DFT results

HfTiNi2Sn2 (space group Pmn21); PBE; hole conductivity effective mass (directional harmonic mean) 0.740 m_e; modulus of rigidity (Hill average) 72.11 GPa; polycrystalline Young's modulus (Hill) 181.4 GPa; Poisson's ratio (Hill) 0.258; polycrystalline longitudinal elastic wave velocity v_l 5.027 km/s
ordered In0.25Al0.75, (0001) film, about 8 Å thick, with Y for the outermost In; PBE; mean nearest-neighbor separation 2.879 Å; out-of-plane distance between the outermost atoms 4.862 Å; minimum distance d_min from a substitution site to any atom in the rest of the slab 2.964 Å
ZrGa3 (space group I4/mmm); PBEsol; DOS within ~0.2 eV of E_F 0.285 states/eV per atom; Fermi velocity averaged over the Fermi surface 7.315 10⁵ m/s
B1 GaAs; PBE (remark: doubtful); DOS within ~0.4 eV of E_F 0.516 states/eV per atom
TaMoS3Se (space group P3m1), neutral S vacancy (site 2 of 3), 24-atom cell; PBE+D3(BJ); avg. 1NN radial relaxation around the defect (+ outward, − inward) -0.020 Å; largest displacement of a host atom 0.047 Å
GeSiO4 (space group I41md), (110) surface, 8.6 Å film; PBEsol; surface energy per unit area 1.14 J m-2
ZrTi3O8 (space group C222), neutral Ti interstitial, 36-atom cell; PBE; maximum atom-resolved spin moment 0.337 μ_B
GaSb(100) surface (space group I-4m2), 8.2 Å film; PBEsol; vacuum work function 4.57 eV [observed: GaSb (F-43m): work function 4 eV (single crystal, (100) face, p-type)]
IrNiSi (space group P-62m); r2SCAN; theoretical VBM–CBM gap 0.00 eV
ordered Mo0.5W0.5S1.5Se0.5 (space group P3m1), neutral Mo vacancy (next to 6 S), 36-atom cell, from the pure elements; MACE-MPA-0+D3(BJ) (machine-learned potential); energy of formation 5.42 eV
wurtzite AlN (space group P63mc), neutral Al vacancy, 36-atom cell; PBEsol; total spin moment per cell 3 μ_B; maximum atom-resolved spin moment 0.422 μ_B
α-AgF2 (space group Pbca), sheet, 1 layer; r2SCAN+D3(BJ); ΔH_f -1.14 eV/atom